* Al-doped rutile TiO2 with 2 Al replacing Ti and 1 O vacancy per 8 formula units, lowest arrangement found, (110) film strained 50% of the way to the lattice of SnO2, space group P1, the ideal rutile cell's axes a ≤ b: DFT-PBEsol (remark: the same calculation in PBEsol on the r2SCAN+rVV10 structure missed its lab check; its symmetry isn't settled) optical permittivity along a 5.66, optical permittivity along b 5.67, optical permittivity along c 6.00
* the reaction CHCO* → CHC* + O* on Ru(0001) precovered with 11.8 O per nm², 1.02 nm² cell: harmonic transition-state theory on RPBE//rev-vdW-DF2 log10 of the backward rate constant in s⁻¹ (300 °C, per site at unit coverages) -2.8
* gas-phase dissociation IrCp(C2Me2)(CO) → IrCp(CO) + MeC≡CMe, C2Me2: 2-butyne: B2GP-PLYP-D3(BJ)//ωB97X-D3(BJ) (remark: not checked against measurements; a ground state's spin is unsure) bond dissociation energy at 0 K 2.81 eV
* gaseous POI, name: iodooxophosphorus: ωB97M-V//ωB97X-D3(BJ) P 3p share of the extra electron's orbital in the relaxed anion 68 %, O 2p share of the extra electron's orbital in the relaxed anion 23 %, I 5p share of the extra electron's orbital in the relaxed anion 5 %, root-mean-square radius of the extra electron's orbital in the relaxed anion 1.8 Å
* bare Mo(110), bis(tert-butylimido)bis(dimethylamido)molybdenum adsorbed on a full inhibitor layer of acetylacetone (enol) (bound by Hacac → C5H7O2* + ½ H2; 3.3 per nm²), less one molecule per cell,, 1.54 nm² cell: transition-state theory on rev-vdW-DF2//r²SCAN+rVV10 (remark: not checked against measurements; with estimated vibrations) log10 of the rate constant of molecular desorption in s⁻¹ (150 °C) 11.7
* decomposition of Al(CH3CH(CH2)CH3)2* to Al(CH3CH(CH2)CH3)* and CH3CH(CH2)CH3* on the Al/Co-terminated (110) surface of CoAl: optB88-vdW//rev-vdW-DF2 (remark: the same calculation in rev-vdW-DF2 missed its lab check) activation barrier from the adsorbed reactant 0.32 eV
* gas-phase reaction GaH2(iBu) → GaH + isobutane: transition-state theory on r²SCAN-D4//PBE0-D3(BJ) (remark: not checked against measurements) log10 of the high-pressure rate constant in s⁻¹ (200 °C) -13.2, log10 of the high-pressure rate constant in s⁻¹ (300 °C) -8.5, log10 of the high-pressure rate constant in s⁻¹ (400 °C) -5.2
* amorphous InGaZnO4, Ga atom (bonded to 4 O; 3.63 Å from the defect) at interstitial H (charge +1; as a hydroxyl; nearest metals Zn at 2.5 Å, In at 2.6 Å, Ga at 3.0 Å, In at 3.0 Å and In at 3.2 Å): HSE06 on r²SCAN geometries (remark: such values missed their lab check; a learned potential made the glass; includes a lasting rearrangement of the glass) quadrupole coupling C_Q of ⁷¹Ga -21.8 MHz
* gas-phase reaction PdCp(allyl) + H2 → Pd(allyl)H + CpH: PBE0-D3(BJ) (remark: not checked against measurements; the saddle lies below the separated products; oxidative addition wasn't searched) activation enthalpy at 298 K (one step, from separated reactants) 83.6 kJ/mol, activation entropy at 298 K and 1 bar (one step, from separated reactants) -114 J/(mol K)
* gaseous CoF2⁻, anion of: cobalt difluoride: ωB97M-V//ωB97X-D3(BJ) ground-state spin multiplicity 3
* the gas-phase dissociation AlF2(NH2)⁺ → AlF2⁺ + NH2: ωB97M-V//ωB97X-D3(BJ) (remark: not checked against measurements) dissociation energy at 0 K 3.04 eV
* Si3N4 on the polar faces of Al0.25Ga0.75N, N atom (bonded to 1 Al at 1.81 Å and 2 Ga at 1.85 Å; 3.7 Å from the defect's centre; 1.0 Å into the Al0.25Ga0.75N from the interface at the N face (000-1) of Al0.25Ga0.75N) at an N vacancy (charge -1; 2.3 Å into the amorphous Si3N4 from the interface at the N face (000-1) of Al0.25Ga0.75N) in a stack: HSE06 ΔSCF (remark: atoms' shifts narrowly missed their lab check; one small model of the interface; includes a wider rearrangement of the stack; a bond of the stack has broken) core-level N 1s binding-energy shift (relative to the mean line inside the Al0.25Ga0.75N without the defect) -1.85 eV